First-principles data

1. TlOH·H2O (Pc): rev-vdW-DF2 enthalpy of formation -0.93 eV per atom
2. FeIr4Zn3 (Im-3m, no. 229): r²SCAN enthalpy of formation -0.21 eV per atom
3. Li3PrBi2 (P-3m1): r²SCAN enthalpy of formation -0.85 eV per atom
4. Au5Ca (P6/mmm, no. 191): r²SCAN enthalpy of formation -0.43 eV per atom
5. CoF6LiZn (P4_2nm, no. 102): r²SCAN+U enthalpy of formation -2.54 eV per atom
6. ZnC2H6 (Pnnm, no. 58): r²SCAN+rVV10 enthalpy of formation -0.05 eV per atom
7. PReTe (Pmn2_1, no. 31): r²SCAN+rVV10 enthalpy of formation -0.14 eV per atom
8. GeSiS4 (P-42c): r²SCAN+D4 enthalpy of formation -0.55 eV per atom
9. 211 MAX phase AlCZr2: r²SCAN+rVV10 enthalpy of formation -0.75 eV per atom
10. B2Cl3Hf2Zr2 (R3m, no. 160): optB86b-vdW enthalpy of formation -1.32 eV per atom
11. GeO8TiZr2 (Cmmm, no. 65): r²SCAN enthalpy of formation -3.04 eV per atom
12. LaPS3Se (I4_1cd, no. 110): r²SCAN+rVV10 enthalpy of formation -1.27 eV per atom
13. CrLiO4Rb (P31c, no. 159): r²SCAN enthalpy of formation -2.16 eV per atom
14. Li2PbMgS4 (Pmn21): r²SCAN enthalpy of formation -1.07 eV per atom
15. Al2GaV (P4_2/mmc, no. 131): r²SCAN enthalpy of formation -0.30 eV per atom
16. ScNb2B2 (P4/mbm): r²SCAN enthalpy of formation -0.48 eV per atom
17. Cl3InK (P312, no. 149): r²SCAN enthalpy of formation -1.66 eV per atom
18. Na2BaTeCl2 (P-3m1): vdW-DF-cx enthalpy of formation -1.79 eV per atom
19. PaPt5Si (P4/mmm, no. 123): GGA-PBEsol enthalpy of formation -0.88 eV per atom
20. OsRhSb3Th3 (P3m1, no. 156): r²SCAN enthalpy of formation -0.91 eV per atom
21. AuCrTeSe (R3m): HSE06 enthalpy of formation -0.46 eV per atom
22. BFTi (Cmcm, no. 63): r²SCAN+rVV10 enthalpy of formation -1.90 eV per atom
23. O4SnW (P2_1/c, no. 14): r²SCAN+rVV10 enthalpy of formation -2.01 eV per atom; vs experiment: O4SnW (phase not stated): formation enthalpy -1163 kJ/mol, or -2.009 eV/atom (298 K)
24. PaTe (Pm-3m, no. 221): r²SCAN+rVV10 enthalpy of formation -0.80 eV per atom